Calculated properties

•Ga≡N3 defect near the interface of SiO2 on polar-face Al0.25Ga0.75N, 0.6 Å into the Al0.25Ga0.75N from interface 1, the metal face, (0001), of Al0.25Ga0.75N against SiO2, total charge 0, reaction: among the atoms of Ga• + HF, a step that breaks F-H and forms Al-F and O-H by HISS (remark: one path at one site in one model; a more direct path may be much lower; an end point may not be fully relaxed; more than one step, with one saddle converged; the path dips below its end; no saddle lies above both ends; not checked against measurements) → E_TS − E_FS 1.17 eV
pristine GaAs(110), etch step COF2(g) → COF (on 1 As) + F (on 1 Ga) (COF2 breaking its C-F bond), simulation box with 1.35 nm² in-plane area by rev-vdW-DF2//r2SCAN+rVV10 (remark: not checked against measurements; the path starts from an adduct; the saddle covers only a later part of the step; the saddle covers only part of the step) → E_a (reverse) 0.59 eV
otherwise clean Ge(001)-2×1, reaction BCl2* → BCl* + Cl* (decomposition of an adsorbed fragment; the group's Cl moves to a surface Ge atom that is three or more bonds from its site, and its B atom bonds to a surface Ge atom that is bonded to its site) at neighbouring atoms of two dimers in one row (Ge-BCl2 and Ge-Cl), 2.56 nm² cell by rev-vdW-DF2//r2SCAN+rVV10 (remark: r2SCAN+rVV10 missed its lab check on barriers; other bonds change too) → energy barrier of the reverse step 0.54 eV
a-SiO2 surface, OH coverage 4.1 nm⁻², etch step (*O)SiF3 + HF(g) + NH3(g) → *OH + NH3(g) + SiF4(g) (HF breaking the last Si-O back bond, with NH3 as the proton's relay; once the site has reacted with 2 HF), one Si at the site coordinated before the step to F at 1.57, 1.57 and 1.57 Å and O at 1.59 Å, 1.45 nm² simulation cell by ωB97M-V//r2SCAN+rVV10 with a CCSD(T) cluster correction (remark: r2SCAN+rVV10 missed its lab check on barriers; a higher saddle may lie on the way; a lower path may exist; one patch of a glass that a learned potential made; one site of one small amorphous model; the saddle covers only a later part of the step; the saddle covers only part of the step; the saddle may be that of another motion; the surface is metastable, as it has a lower form) → transition-state energy relative to the adsorbed products 0.16 eV
a Si dangling bond (backed by three C) near the interface of nitrided SiO2 on the polar faces of 4H-SiC, 0.7 Å into the 4H-SiC from interface 1, the Si face, (0001), of 4H-SiC against nitrided SiO2, total charge 0, reaction: Si-H + HF → Si-F + H2 by r2SCAN meta-GGA (remark: one path at one site in one model; the products have a lower arrangement; not checked against measurements) → E_TS − E_FS 2.62 eV, reaction energy (negative = exothermic) -0.95 eV
Si₂Ge-back-bonded Ge dangling bond near the interface of SiO2 with strain-free Si0.25Ge0.75(001), 0.9 Å into the Si0.25Ge0.75 from interface 1, total charge 0, reaction: Ge-H → H in one of that atom's back bonds by r2SCAN meta-GGA (remark: one path at one site in one model; the products have a lower arrangement; the same calculation in HSE06 missed its lab check) → E_TS − E_FS 0.18 eV, reaction energy (negative = exothermic) 1.37 eV
hydrogen-covered InN(0001), reaction H* + H* → H2(g) (recombinative desorption) at two neighbouring top atoms (In-H and In-H), H-covered to 0.75 monolayer, 1.30 nm² periodic surface cell by RPBE//r2SCAN+rVV10 (remark: r2SCAN+rVV10 missed its lab check on barriers; its electronic state is in doubt) → energy barrier of the reverse surface reaction, from adsorbed products 0.65 eV
bare hexagonal La2O3(0001), reaction MoO2Cl2 → MoO2Cl* + Cl* (dissociative adsorption), slab model with a 1.20 nm² lateral cell by rev-vdW-DF2//r2SCAN+rVV10 (remark: r2SCAN+rVV10 missed its lab check on barriers; a higher saddle may lie on the way; a lower path may exist; the saddle covers only a later part of the step; the saddle covers only part of the step) → energy barrier of the reverse step 0.96 eV
near-interface Si dangling bond with two Si and one Ge back-bonds in the HfO2/SiO2/Si-strained Si0.5Ge0.5(001) stack, 0.5 Å into the Si0.5Ge0.5 from interface 1, the upper (001) face of Si0.5Ge0.5 against SiO2, total charge +1, reaction: Si-H → bare Si + H in a nearby bond by r2SCAN meta-GGA (remark: one path at one site in one model; the products have a lower arrangement; a carrier stays in the bands, so the reacting atoms have another charge; the same calculation in HSE06 missed its lab check) → E_TS − E_FS 0.62 eV, reaction energy (negative = exothermic) 1.83 eV
SiO2 on Si0.5Ge0.5(001) coherently strained to Si, Si dangling bond (backed by two Si and one Ge, a centre of the Pb family) near the interface, 0.9 Å into the Si0.5Ge0.5 from interface 1, total charge 0, reaction: Si-H + H′2 → Si-H′ + HH′ by r2SCAN+rVV10 (remark: one path at one site in one model; the products have a lower arrangement; the same calculation in HSE06 missed its lab check) → E_TS − E_FS 2.38 eV, reaction energy (negative = exothermic) 0.09 eV
an O vacancy near the interface of SiO2 on Si0.75Ge0.25(001) strained to Si, 2.0 Å into the amorphous SiO2 from interface 1, total charge +1, reaction: among the atoms of Si-H-Si, a step that breaks Si-H and forms Si-Si and O-H by HISS (remark: one path at one site in one model; a more direct path may be much lower; the products have a lower arrangement; not checked against measurements) → E_TS − E_FS 1.89 eV
pristine InAs(110), etch step *In + *AsH2 + HF(g) → *In-F + AsH3(g) (HF turning AsH2 into AsH3; once the site has reacted with 2 HF), simulation box with 1.57 nm² in-plane area by RPBE//r2SCAN+rVV10 (remark: not checked against measurements; a higher saddle may lie on the way; the saddle covers only a later part of the step; the saddle covers only part of the step) → backward activation energy E_a,b (adsorbed products as reference) 0.05 eV